Computed values

When p-type conduction in Mg$_{2}$Te$_{3}$O$_{8}$ in C2/c is calculated with HSE06 + SOC, the Seebeck coefficient at 600 K (doping 1e+18 per cm³) is 722 μV/K, the Seebeck coefficient at 600 K (doping 1e+19 per cm³) is 523 μV/K, the Seebeck coefficient at 600 K (doping 1e+20 per cm³) is 326 μV/K and the Seebeck coefficient at 600 K (doping 1e+21 per cm³) is 132 μV/K. When Zn(HSO$_{4}$)$_{2}$ in P2$_{1}$/c is calculated with r2SCAN meta-GGA (remark: without LO-TO splitting), the top optical phonon is 3254 cm-1. We ran r2SCAN meta-GGA on MgZnSi$_{2}$As$_{4}$ in I$\bar{4}$ (remark: signs depend on the cell's orientation) and found that its second-harmonic coefficient (d14) is 79.0 pm/V and its second-harmonic coefficient (d31) is 0.13 pm/V. We ran HSE06 + SOC on conduction electrons in LaGaO$_{3}$ in Pm$\bar{3}$m and found that its Seebeck coefficient at 300 K (doping 1e+18 per cm³) is -460 μV/K, its Seebeck coefficient at 300 K (doping 1e+19 per cm³) is -266 μV/K, its Seebeck coefficient at 300 K (doping 1e+20 per cm³) is -99 μV/K and its Seebeck coefficient at 300 K (doping 1e+21 per cm³) is -17 μV/K. When MgZn2TeO6 in C2/c is calculated with r2SCAN meta-GGA, the rms displacement at 298 K (Te, a) is 0.068 Å, the rms displacement at 298 K (Te, b) is 0.063 Å, the rms displacement at 298 K (Te, c) is 0.072 Å, the rms displacement at 298 K (O, a) is 0.094 Å, the rms displacement at 298 K (O, b) is 0.088 Å and the rms displacement at 298 K (O, c) is 0.093 Å. We ran r²SCAN+U on Ba$_{3}$FeSbO$_{7}$ in I4mm and found that its energy above hull is 2 meV/atom, its density is 6.43 g/cm³ and its formation energy with spin-orbit coupling is -2.500 eV/atom. When holes in BiTa3O9 in P21/m is calculated with HSE06 + SOC, the highest power factor over relaxation time (300 K) is 11 ×10¹⁰ W/(m K² s), the highest power factor over relaxation time (600 K) is 20 ×10¹⁰ W/(m K² s) and the highest power factor over relaxation time (900 K) is 24 ×10¹⁰ W/(m K² s). When SrGe$_{6}$N$_{8}$ in Imm2 is calculated with r2SCAN meta-GGA, the refractive indices for light polarised (along a) is 2.212, the refractive indices for light polarised (along b) is 2.263 and the refractive indices for light polarised (along c) is 2.237. We ran r²SCAN+rVV10 on BaLaAgS$_{3}$ in Pnma (at a temperature of 300 K) and found that its lattice thermal conductivity within one 100 nm grain (a) is 1.0 W/(m K), its lattice thermal conductivity within one 100 nm grain (b) is 2.1 W/(m K) and its lattice thermal conductivity within one 100 nm grain (c) is 0.83 W/(m K). When KLiTmF$_{5}$ in P2$_{1}$/c is calculated with r2SCAN meta-GGA, the mean on site force constant (K) is 57 N/m, the mean on site force constant (Li) is 77 N/m, the mean on site force constant (Tm) is 293 N/m and the mean on site force constant (F) is 104 N/m. We ran HSE06 + SOC on p-type conduction in Ba$_{3}$Sb$_{2}$O$_{6}$ in P$\bar{1}$ (remark: The holes are so heavy that they may hop rather than move in bands, which the calculation assumes) and found that its Seebeck coefficient at 900 K (doping 1e+18 per cm³) is 701 μV/K, its Seebeck coefficient at 900 K (doping 1e+19 per cm³) is 503 μV/K, its Seebeck coefficient at 900 K (doping 1e+20 per cm³) is 303 μV/K and its Seebeck coefficient at 900 K (doping 1e+21 per cm³) is 89 μV/K. We ran r2SCAN meta-GGA on Pd$_{5}$Al$_{3}$ in Pbam and found that its rms displacement along one axis at 298 K (Pd) is 0.080 Å and its rms displacement along one axis at 298 K (Al) is 0.085 Å. We ran r²SCAN+rVV10 on SrAg$_{2}$SnSe$_{2}$S$_{2}$ in C2 (at a temperature of 300 K) and found that its cubic forces at classical thermal displacements percent of harmonic is 22, its four phonon percent of heat carrying phonons scattering is 20 and its tunnelling percent of conductivity is 32. When Ta$_{5}$As$_{4}$ in I4/m is calculated with r2SCAN meta-GGA (remark: without LO-TO splitting), the top optical phonon is 254 cm-1. When Rb$_{2}$Th$_{2}$S$_{5}$ in Cmce (at a temperature of 600 K) is calculated with r²SCAN+rVV10, the lattice thermal conductivity (a) is 0.52 W/(m K), the lattice thermal conductivity (b) is 1.1 W/(m K) and the lattice thermal conductivity (c) is 1.2 W/(m K). When p-type conduction in CaMgTe$_{2}$ in R$\bar{3}$m is calculated with HSE06 + SOC, the Seebeck coefficient at 900 K (doping 1e+18 per cm³) is 625 μV/K, the Seebeck coefficient at 900 K (doping 1e+19 per cm³) is 427 μV/K, the Seebeck coefficient at 900 K (doping 1e+20 per cm³) is 237 μV/K and the Seebeck coefficient at 900 K (doping 1e+21 per cm³) is 84 μV/K.